TiIrO4 (space group Cmmm, orthorhombic)
functional: PBEsol
elastic Debye temperature: 538.4 K

SiSn (space group Pmma, orthorhombic), -1% uniaxial strain along [010]
functional: MACE-MPA-0 (machine-learned potential)
energy relative to the unstrained cell: 0.388 meV/atom
uniaxial stress, positive in tension: -0.459 GPa

Zr4AlIn (space group P-6m2, hexagonal)
functional: PBEsol
density: 6.729 g/cm³
mean distance to the nearest neighbour: 2.858 Å
lattice constant a: 4.940 Å
lattice constant c: 5.917 Å
mean distance from the In site to its 11 nearest neighbours: 3.080 Å

Y2In3N5 (space group R-3m, rhombohedral), on the lattice of Y2Sc3N5
functional: PBE
mean electron mass: 0.18 electron masses

ZrTaSe4 (space group P-3m1, trigonal)
functional: PBE+D3(BJ)
volume: 22 Å³ per atom

MgPt (space group P213), -0.5% biaxial strain in the (001) plane
functional: PBE
density: 11.11 g/cm³
mean distance to the nearest neighbour: 2.668 Å
shortest distance from Pt to its first shell of neighbours: 2.668 Å
longest distance from Pt to its first shell of neighbours: 2.778 Å
strain normal to the (001) plane: 0.578 %

CsBa2PBr2 (space group P-6m2, hexagonal)
functional: LDA
lowest optical phonon at the zone centre (negative if imaginary): 38.61 cm⁻¹

rock-salt AgBr (space group Fm-3m, cubic), -0.5% biaxial strain in the (111) plane
functional: PW91
energy relative to the unstrained cell: 0.156 meV/atom
mean in-plane stress, positive in tension: -0.184 GPa

CuNi3O4 (space group Fmmm, orthorhombic)
functional: rev-vdW-DF2
energy of formation: -0.7 eV per atom

SnGeSi2O8 (space group Imm2, orthorhombic)
functional: HSE06@PBE
calculated band gap: 4.5 eV

AlB2-type YB2
functional: PBEsol
remark: without LO-TO splitting
top optical phonon: 624 cm⁻¹

NaYBiI (space group P4/mmm, tetragonal)
functional: MACE-MPA-0 (machine-learned potential)
remark: without LO-TO splitting
top optical phonon: 143 cm⁻¹